DFT results

When an unsupported 6-cation-layer Hf0.5Zr0.5O2 (001) slab cleaved from the antipolar Pbca phase (cations ordered in alternating Hf and Zr planes, 5 H2O added to each face of the 53 Å² surface cell, Miller indices for a 10.0 × 5.2 × 5.1 Å cell) is calculated with LDA on r2SCAN+rVV10 geometries (remark: the same calculation in r2SCAN+rVV10 missed its lab check; the bare film is only metastable), the energy change from the bare film (per H2O taken up, negative if favorable) is -1.916 eV. We ran r2SCAN+rVV10 on a Pca2_1 ZrO2 (011) slab in vacuum (8 cation layers) (polarization along c, NH substituted for O on both surfaces, 1 per surface per 38 Å² cell) (remark: not checked against measurements; includes the effect of the field from its faces' net charge; the bare film is only metastable; it may have no barrier to the lower form; only metastable) and found that its energy change from the bare film (per O replaced by NH, taking up NH3 and giving off H2O, negative if favorable) is 1.105 eV. When a Pca2_1 HfO2 (011) slab in vacuum (8 cation layers) (P along c, adsorption of 1 OH⁻ on the P+ surface and 1 H⁺ on the P− surface per 37 Å²) is calculated with r2SCAN on r2SCAN+rVV10 geometries (remark: not checked against measurements; the bare film is only metastable), the energy change from the bare film (per pair of charges put on the faces, taking up H2O, negative if favorable) is -2.995 eV.